Ca7Si16O39 in R3, #146 / PBEsol / ρ_calc 2.32 g/cm³ / E_compound − E_competing phases 51 meV/atom
Al8C5S2 in P-3m1, #164 / rev-vdW-DF2 / ρ_calc 2.76 g/cm³ / E_compound − E_competing phases 24 meV/atom
NiGeSi2O7 in P1, #1 / r2SCAN+U / ρ_calc 4.44 g/cm³ / E_compound − E_competing phases 70 meV/atom
CsTi2SbO6 in R3, #146 / r2SCAN / ρ_calc 4.12 g/cm³ / E_compound − E_competing phases 20 meV/atom / cohesive energy 5.60 eV per atom